DFT results

Compound, System, Method, Bulk modulus [GPa], measured
zinc-blende HgS, at the lattice parameters of CdS, BLYP, 52, "unstrained HgS (cinnabar, P3121): bulk modulus = 19.4 GPa (diamond-anvil powder XRD)"